When SnLu4GeTe2 [I-4] is calculated with OFR2, the hole eff. mass (directional harmonic avg.) is 0.528 mₑ.

We ran rVV10 on a sheet of Cd2MgCl6 [C2/m] (1 layer) and found that its average electron effective mass is 0.50 mₑ.